Computed values

We ran DFT-r2SCAN on the In–Pd exchange defect in Pr₂Pd₂In (space group P4/mbm) (charge: 0) and found that its energy to exchange two nearby atoms is 1.45 eV.

When the Cd–Te exchange defect in ordered CdTe₀.₂₅Se₀.₇₅ (space group P4̄3m) (charge: 0) is calculated with r2SCAN+rVV10, the energy to exchange two nearby atoms is 4.45 eV.

When the Mn–Zn exchange defect in antiperovskite Mn₃ZnN (charge: 0) is calculated with DFT-r2SCAN, the energy to exchange two nearby atoms is 1.77 eV.

When the La–Ni exchange defect in La₃Ni₂O₇ (space group Cmcm) (charge: 0) is calculated with r2SCAN+U, the energy to exchange two nearby atoms is 4.51 eV.

We ran DFT-r2SCAN on the Pb–Th exchange defect in ThPb₃ (space group Pm3̄m) (charge: 0) and found that its energy to exchange two nearby atoms is 1.86 eV.

When the Mn–Ta exchange defect in TaMnGe (space group P6̄2m) (charge: 0) is calculated with DFT-r2SCAN, the energy to exchange two nearby atoms is 1.10 eV.

When Ni and Sn on each other's sites in ZrNi4Sn (space group F-43m) (charge: 0) is calculated with DFT-r2SCAN, the energy to exchange two nearby atoms is 0.84 eV.

We ran DFT-r2SCAN on the S–V exchange defect in α-V₃S (charge: 0) and found that its energy to exchange two nearby atoms is 2.86 eV.

When the H–O exchange defect in CaH₂P₂O₇ (space group C2/c) (charge: 0) is calculated with DFT-r2SCAN (remark: ends as another defect, in which an exchanged atom lies far from the site that it was given), the energy to exchange two nearby atoms is 6.38 eV.

We ran DFT-r2SCAN on the B–Ca exchange defect in CaB₆O₁₀ (space group P2₁/c) (charge: 0) (remark: ends as another defect, in which an exchanged atom lies far from the site that it was given) and found that its energy to exchange two nearby atoms is 4.78 eV.

We ran DFT-r2SCAN on the Mg–Sn exchange defect in antifluorite Mg₂Sn (charge: 0) and found that its energy to exchange two nearby atoms is 3.30 eV.

We ran r2SCAN+rVV10 on Cd and Mg on each other's sites in MgCd7Te8 (space group F-43m) (charge: 0) and found that its energy to exchange two nearby atoms is 0.00 eV.

When Bi and In on each other's sites in Ba4BiInO8 (space group Cmmm) (charge: 0) is calculated with DFT-r2SCAN, the energy to exchange two nearby atoms is 0.51 eV.

When Ga and Ir on each other's sites in ErIrGa (space group Pnma) (charge: 0) is calculated with DFT-r2SCAN, the energy to exchange two nearby atoms is 1.62 eV.

When the Al–Ge exchange defect in YNiAl₄Ge₂ (space group R3̄m) (charge: 0) is calculated with DFT-r2SCAN, the energy to exchange two nearby atoms is 1.86 eV.

When Al and Ga on each other's sites in GaAlN2 (space group Pmc21) (charge: 0) is calculated with DFT-r2SCAN, the energy to exchange two nearby atoms is 0.02 eV.